Calculated properties

[r²SCAN+rVV10] KMgPuBr6 [P-31c]: ΔHf = -1.85 eV/atom
[r²SCAN] Sr-Pt-Ga compound Sr₃Pt₃Ga₈ [C2/m, monoclinic]: ΔHf = -0.70 eV/atom
[r²SCAN+rVV10] C₁₂H₆Cl₄ [C2/c, monoclinic]: ΔHf = -0.05 eV/atom
[r²SCAN] indium niobium sulfide InNbS₂ [P6₃/mmc, hexagonal]: ΔHf = -1.00 eV/atom
[r²SCAN] KIr2As2 [I4/mmm]: ΔHf = -0.54 eV/atom
[r²SCAN] potassium sodium molybdenum oxide KNa₃MoO₅ [C2/m, monoclinic]: ΔHf = -2.07 eV/atom
[r²SCAN+U] Li4Ni5O10 [P-1]: ΔHf = -1.39 eV/atom
[r²SCAN] CsUO2(SeO3)Cl [P21/c]: ΔHf = -2.24 eV/atom
[r²SCAN] barium palladium osmium oxide Ba₂PdOsO₆ [C2/m, monoclinic]: ΔHf = -1.88 eV/atom
[r²SCAN+U+rVV10] Cs2CuCdCl6 [I4/mmm]: ΔHf = -1.59 eV/atom
[r²SCAN] rubidium lithium palladium fluoride Rb₃Li₂PdF₉ [P-3m1, trigonal]: ΔHf = -2.61 eV/atom
[r²SCAN] Ni₃GeP [Cm, monoclinic]: ΔHf = -0.33 eV/atom
[r²SCAN] Sr-Mg-Ir-Sn compound Sr₂MgIr₃Sn₄ [P-4m2, tetragonal]: ΔHf = -0.48 eV/atom
[r²SCAN] Pd-Cu-Sn compound PdCu₆Sn [P-6m2, hexagonal]: ΔHf = -0.03 eV/atom
[r²SCAN] vanadium manganese arsenide VMnAs [Pnma, orthorhombic]: ΔHf = -0.43 eV/atom
[r²SCAN] Sr-Ir-Pd-Ga compound SrIr₂PdGa₄ [R-3m, rhombohedral]: ΔHf = -0.56 eV/atom